Formula & Case & Theory & Remark & Quadrupole coupling C_Q of ⁶⁷Zn [MHz] & Field-gradient asymmetry η \\
\hline
a-InGaZnO₄ & Zn atom (bonded to 5 O; to 4 O without the defect; 2.75 Å from the defect) at interstitial H (charge +1; as a hydroxyl; nearest metals In at 2.5 Å, Ga at 2.6 Å, Ga at 2.7 Å, Zn at 2.7 Å and In at 3.0 Å) & r2SCAN meta-GGA & such values missed their lab check; a learned potential made the glass & 21.0 & 0.75 \\